First-principles data

[r²SCAN and r²SCAN+rVV10] NaSbF₄ [P2₁/c, monoclinic]: highest polar longitudinal frequency = 577 cm-1